{"compound": "(100) La5Se4S surface", "space_group": "I4/mmm, No. 139", "system": "slab thickness = 4.2 Å", "method": "HSE06", "remark": "doubtful: it includes the strain energy of another functional's geometry", "specific surface energy [J m-2]": 0.93}
{"compound": "(10-11) CaTiO3 surface", "space_group": "R-3, No. 148", "system": "slab thickness = 13.1 Å", "method": "r2SCAN+rVV10", "VBM depth below vacuum [eV]": 5.28}
{"compound": "Rb2AuCl", "space_group": "R-3m, No. 166", "method": "mBEEF", "computed band gap [eV]": 3.14}
{"compound": "(10-10) IrPt2 surface", "space_group": "P-3m1, No. 164", "system": "slab thickness = 7.2 Å", "method": "LDA", "remark": "doubtful: it includes the strain energy of another functional's geometry", "specific surface energy [J m-2]": 2.51}
{"compound": "rhombohedral MoB2", "system": "Se_{B} defect (site 1 of 2), site fraction 1/16", "method": "r2SCAN", "substitution energy E_sub [eV]": 3.43}
{"compound": "Ga2Al3PAs4", "space_group": "Imm2, No. 44", "method": "LAK", "me* [m_0]": 0.23}
{"compound": "(100) β-TaNO surface", "system": "slab thickness = 9.8 Å", "method": "HSE06", "average nearest-neighbor distance ⟨dNN⟩ [angstrom]": 1.976, "extent of the slab's atomic coordinates along the surface normal [angstrom]": 9.076, "shortest interatomic distance d_min [angstrom]": 1.897}
{"compound": "MnCo5Ga2", "space_group": "I4/mmm, No. 139", "method": "r2SCAN", "volume per atom [Å3/atom]": 11.6}
{"compound": "(100) ScAgSe2 surface", "space_group": "P212121, No. 19", "system": "slab thickness = 9.9 Å", "method": "r2SCAN+D3(BJ)", "VBM depth below vacuum [eV]": 5.51}
{"compound": "(001) Zr3Sn surface", "space_group": "Cmcm, No. 63", "system": "slab thickness = 7.7 Å", "method": "r2SCAN+SOC", "remark": "doubtful: it includes the strain energy of another functional's geometry", "specific surface energy [J m-2]": 1.57}
{"compound": "BaAgCrTe3", "space_group": "P21/m, No. 11", "method": "HSE06", "largest local magnetic moment (spin contribution) [Bohr magnetons]": 3.366}
{"compound": "HfTi4Se5Te5", "space_group": "P3m1, No. 156", "system": "neutral V_{Ti} defect (site 2 of 4), simulation box of 45 atoms", "method": "rev-vdW-DF2", "average DOS within approximately ±0.4 eV of the Fermi level [states/eV per atom]": 0.528}
{"compound": "SmCoGe", "system": "film with its surfaces parallel to the (100) planes, thickness ~11 Å, Pb replacing the outermost Ge atoms", "method": "PBEsol", "remark": "doubtful", "electron work function [eV]": 4.13}
{"compound": "NbMo2Se6", "system": "neutral Nb_{Mo} defect (site 2 of 2) in a sheet, simulation box of 27 atoms", "method": "r2SCAN", "thickness between the outermost atoms [angstrom]": 3.375, "average outward relaxation of the first-neighbor shell around the defect [angstrom]": 0.038, "greatest distance moved by any host atom [angstrom]": 0.060}
{"compound": "WAl12", "space_group": "Im-3, No. 204", "system": "Li_{Al} defect, site fraction 1/48", "method": "PBEsol", "substitution energy E_sub [eV]": 0.48}
{"compound": "La3Au3AlGa5", "space_group": "Cm", "method": "r2SCAN", "volume per atom [Å3/atom]": 22.3}
{"compound": "CdZnS2", "space_group": "I-42d, No. 122", "method": "vdW-DF-cx", "computed smallest direct gap [eV]": 1.573}
{"compound": "CaScTiPt2", "space_group": "I-4m2, No. 119", "method": "r2SCAN", "unit cell dimension a [angstrom]": 4.406, "length of lattice vector c [angstrom]": 10.92, "density [g/cm3]": 8.194, "average nearest-neighbor distance ⟨dNN⟩ [angstrom]": 2.772, "shortest interatomic distance d_min [angstrom]": 2.620}
{"compound": "(100) PbSn2Te3 surface", "space_group": "Immm, No. 71", "system": "slab thickness = 9.0 Å", "method": "N12", "remark": "doubtful: it includes the strain energy of another functional's geometry", "specific surface energy [J m-2]": 0.12}
{"compound": "MgScS2", "space_group": "R-3m, No. 166", "method": "r2SCAN", "formation energy per atom [eV per atom]": -1.84}
{"compound": "Ru5Ni3Ir3Co", "space_group": "Imm2, No. 44", "method": "PET-OMat-S (machine-learned potential)", "formation energy per atom [eV per atom]": 0.07}
{"compound": "Hf3Zr3NbN7", "space_group": "Cm, No. 8", "system": "Cl_{N} defect (site 5 of 7), site fraction 1/21", "method": "v2-sregTM", "average DOS within approximately ±0.4 eV of the Fermi level [states/eV per atom]": 0.350}
{"compound": "(311) simple cubic Po surface", "system": "slab thickness = 5.0 Å", "method": "r2SCAN", "average nearest-neighbor distance ⟨dNN⟩ [angstrom]": 3.128, "extent of the slab's atomic coordinates along the surface normal [angstrom]": 3.903, "shortest interatomic distance d_min [angstrom]": 3.079}
{"compound": "(100) TiMo8 surface", "space_group": "I4/mmm, No. 139", "system": "slab thickness = 9.4 Å", "method": "HSE06", "average DOS within approximately ±0.2 eV of the Fermi level [states/eV per atom]": 0.522}